Simulation summary

r²SCAN gives a (10-11) slab of Ca9Bi3N2 (space group P-3m1) a surface energy of 0.5 J/m2.
HSE predicts that Cu2CdGeSeS3 (space group Cm) has a formation energy of -0.5 eV/atom.
HSE gives Y2GeO5 (space group C2/c) a calculated least direct gap of 5.87 eV.
r²SCAN predicts that Zn2GaO2N (space group Cmc21) has a density of 5.85 g/cm³, an energy above competing phases of 6 meV/atom and a cohesive energy of 4.02 eV/atom.
r²SCAN predicts that Ti4Ta2C5 (space group C2/m) has a net magnetic moment of 0.0 μB/atom.
r²SCAN+rVV10 gives NbFeSi (space group Pnma) a net magnetic moment of 0.0 μB/atom.
HSE predicts that Nd3BiO6 (space group R-3) has a lattice thermal conductivity along a at 300 K by the Boltzmann equation in HSE06 of 2.35 W/(m K), a lattice thermal conductivity along b at 300 K by the Boltzmann equation in HSE06 of 2.35 W/(m K), a lattice thermal conductivity along c at 300 K by the Boltzmann equation in HSE06 of 2.07 W/(m K), a free path beyond which half of the heat is carried at 300 K by the Boltzmann equation in HSE06 of 17.3 nm, a mean lattice thermal conductivity with one isotope of each element at 300 K by the Boltzmann equation in HSE06 of 2.26 W/(m K) and a share of the heat-carrying phonons' scattering that is by four-phonon collisions at 300 K by the Boltzmann equation in HSE06 of 20.3 %.
HSE predicts that Zn4Ta2O9 (space group P-3c1) has a calculated band gap of 4.8 eV.
r²SCAN+U predicts that TiV2O4 (space group Fd-3m) has a largest atomic moment of 2.13 μB, a magnetisation of 0.00 T and a lead of parallel spins over the best other order of -210 meV per magnetic atom.
HSE predicts that monoclinic La2SiO5 has a volume of 15 Å³/atom.
r²SCAN gives BaB2S4 (space group Cc) a formation energy of -1.2 eV/atom.
r²SCAN+rVV10 predicts that ZnInAsSe (space group R3m) has a density of 5.44 g/cm³, an energy above competing phases of 49 meV/atom and a cohesive energy of 3.07 eV/atom.
r²SCAN predicts that Zn2Ni3SbO8 (space group R-3m) has a density of 6.20 g/cm³, an energy above competing phases of -22 meV/atom, a cohesive energy of 4.45 eV/atom and a states at Fermi level of 0.20 per eV per atom.
r²SCAN gives the (011) surface of CdSnGeSbP (space group P1) (remark: perhaps lowered by a distortion) a surface energy of 0.5 J/m2.
GGA-PBEsol predicts that HfTa2N (space group P4/nmm) has a volume of 15 Å³/atom.
the Boltzmann equation for a metal (r²SCAN, scaled by Ziman's formula, with PBEsol's spin-orbit correction) gives BaPb (space group Cmcm) a phonon-limited resistivity at 77 K by Ziman's formula in r2SCAN, with any correction for spin-orbit coupling of 14.80 μΩ cm.